Calculated properties

Q: What does r2SCAN meta-GGA give for the (100) surface of YBCO (Ba2YCu3O7) (ending in Cu3O5 over Ba2YO2)?
A: The work function φ is 6.3 eV.
Experiment gives Ba2YCu3O7 (Pmmm) a work function of 6.1 eV (approximate).

Q: What does r2SCAN meta-GGA give for a (0001)-oriented surface of GaInZn₂Sc₄ [No. 166] (terminated by Sc over Ga)?
A: The work function φ is 2.9 eV.